Calculated properties

Task: estimate the PBEsol on HSE06 geometries result for Hf_i in c-elemental silicon (charge +2, spin 1, about C3v symmetry, nucleus: Si with 4 Si at 2.33 to 2.52 Å and 1 Hf at 2.52 Å, 2.52 Å from the atom with the most spin, mean of 3 alike) (remark: the ground state is unsure).
Answer: net spin on the atom (in its Voronoi cell) 0.049 electrons